DFT results

compound & symmetry & case & theory & remark & result & experiment \\
\hline
Al$_{2}$Co$_{5}$Pt & R$\bar{3}$m, rhombohedral & - & PET-OMat-S (machine-learned potential) & - & bulk modulus B 186 GPa & - \\
lanthanum tritelluride & - & 2D form & PBE+D3 & - & calculated band gap 0.00 eV & - \\
strontium metaniobate & P4/mmm, tetragonal & (001)-plane biaxial strain: +2.25%, cell clamped out of plane & PBEsol & doubtful & orientationally averaged effective hole mass (harmonic average) 1.481 mₑ & - \\
InZr$_{2}$B & P6$_{3}$/mmc, hexagonal & - & r²SCAN & - & theoretical density 6.453 g/cm³; mean nearest-neighbour distance 2.592 Å; lattice parameter a 3.453 Å; unit cell dimension c 15.36 Å; average nearest-neighbor distance at the 6-coordinate B site 2.379 Å & - \\
ordered Cd$_{0.5}$Zn$_{0.5}$Se & P3m1, trigonal & - & Stillinger-Weber (force field) & - & arithmetic mean of the Voigt and Reuss shear moduli 30.08 GPa; Young's modulus E in the Hill approximation 77.37 GPa; c$_{11}$ 112.2 GPa; c$_{12}$ 43.29 GPa; c$_{13}$ 34.61 GPa; c$_{33}$ 95.78 GPa & - \\
KBiV2O7 & Pmc21 & - & PBE+U & - & max. atomic spin moment m$_{s}$ 0.000 μB & - \\
ZrNi4Zn & F-43m & -0.8% biaxial strain in the (110) plane & PBEsol & - & cell volume per atom 12.3 Å³ per atom & - \\
coesite (silicon(IV) oxide) & C2/c, monoclinic & +1.5% (001) biaxial strain & r²SCAN & - & maximum first-shell bond length around silicon 1.629 Å; strain perpendicular to the (001) plane -0.806 % & - \\
Si4GeC3 & P-43m & -2% biaxial strain in the (110) plane & LDA & - & calculated band gap 0.00 eV & - \\
ordered AlP$_{0.8}$As$_{0.2}$ & I$\bar{4}$, tetragonal & -2% (001) biaxial strain & r²SCAN & - & orientationally averaged effective hole mass (harmonic average) 0.350 mₑ; E(ε) − E(0) 7.501 meV per atom; mean in-plane normal stress in the tension-positive convention -2.862 GPa & - \\
AlTi$_{4}$C$_{2}$As & P$\bar{6}$m2, hexagonal & - & MACE-MPA-0 (machine-learned potential) & - & c$_{44}$ 105.5 GPa; Poisson's ratio (Voigt–Reuss–Hill average) 0.256; aggregate compressional wave velocity V$_{P}$ 7.460 km s⁻¹; shear sound speed (polycrystalline) 4.273 km s⁻¹; Θ$_{D}$ (elastic) 593.2 K & - \\
Al$_{2}$YLaO$_{6}$ & P4/mmm, tetragonal & ε_[001] = +0.8%, uniaxial & SevenNet-l3i5 (machine-learned potential) & - & E(ε) − E(0) 0.501 meV per atom; tension-positive uniaxial stress 1.876 GPa & - \\
Sc2InN3 & C2/m & -2.4% biaxial strain in the (001) plane & SevenNet-0 (machine-learned potential) & - & E(ε) − E(0) 15.42 meV per atom; mean in-plane normal stress in the tension-positive convention -9.104 GPa & - \\
Ag3SiP7 & P21/m & - & PBEsol & doubtful: the gap is so narrow that the bands may be inverted & CBM effective mass 0.31 mₑ & - \\
NiPdGeSi & Pm, monoclinic & external pressure of 3 GPa & PBEsol & - & cell volume per atom 13.6 Å³ per atom & - \\
argutite (germanium oxide) & - & +2.25% (001) biaxial strain & PBE & - & lowest zone-centre optic mode frequency (negative when imaginary) 160.1 cm^-1 & - \\
CoTi$_{3}$Si$_{4}$ & Pm, monoclinic & - & PET-OMat-S (machine-learned potential) & - & bulk modulus B 149 GPa & - \\
manganous oxide & R$\bar{3}$m, rhombohedral & -2% (0001) biaxial strain & PBE & - & lattice parameter a 3.121 Å; unit cell dimension c 7.615 Å; theoretical density 5.501 g/cm³; mean nearest-neighbour distance 2.204 Å; minimum first-shell distance around Mn 2.204 Å; maximum first-shell bond length around manganese 2.204 Å & unstrained MnO (Fm-3m): density 5.4 g/cm³ (given as specific gravity); unstrained MnO (NaCl type, rhombohedrally distorted, R-3m): a = 4.45 Å \\
monogermane & Cmcm, orthorhombic & - & LDA & - & formation energy 0.18 eV/atom & - \\
Sn$_{3}$CuIn$_{2}$ & P6$_{3}$/mmc, hexagonal & with the lattice vectors of Au$_{2}$CuSn$_{3}$ & rev-vdW-DF2 & doubtful & N(E) within ~0.4 eV of E$_{F}$ 0.421 states/eV per atom & - \\
CuLiO$_{2}$ & C2/m, monoclinic & external pressure of 10 GPa & PBEsol & - & cell volume per atom 8.4 Å³ per atom & - \\
ZnMgSSe & P3m1, trigonal & +1% (0001) biaxial strain & PBE & - & orientationally averaged effective hole mass (harmonic average) 0.461 mₑ; E(ε) − E(0) 1.363 meV per atom; mean in-plane normal stress in the tension-positive convention 1.013 GPa & - \\
NbRuCo2 & Pmm2 & -0.5% uniaxial strain along [100] & PBE & - & N(E) within ~0.4 eV of E$_{F}$ 1.141 states/eV per atom; E(ε) − E(0) 0.196 meV per atom; tension-positive uniaxial stress -0.922 GPa & - \\
In3GaSb4 & R3m & - & PBEsol & - & lowest zone-centre optic mode frequency (negative when imaginary) 28.08 cm^-1 & - \\